Within r²SCAN+U, tetragonal CaMg6NiO8 (space group P4/mmm) is found to have a hole mass (in the ab plane) of 3.9 m_e and a hole mass (along c) of 22 m_e. Within DFT-r2SCAN, K3Ir(CN)6 (space group Pbcn) is found to have a hole mass (along a) of 5.0 m_e, a hole mass (along b) of 7.5 m_e and a hole mass (along c) of 46 m_e.